Compound; Case; Theory; Remark; Distance of the departing nitrogen atom from the attacked boron atom [Å]; B(attacked)–F(molecule) distance [Å]; Distance between the F of the molecule and the transferred H [Å]; d(N_leaving–H_transferred) [Å]
trigonally bonded (sp²) a-BN; reaction B-N + HF → B-F + H-N of one molecule with one B-N bond, at one 1.51 Å bond picked for a low product, with the attacked B bonded to 3 N, and the leaving N to 3 B at angles of 105° and 135° to the bond, in the product; r2SCAN+rVV10; "the glass is a bond-switching model; the molecule splits at another bond first"; 3.32; 1.35; 4.07; 1.01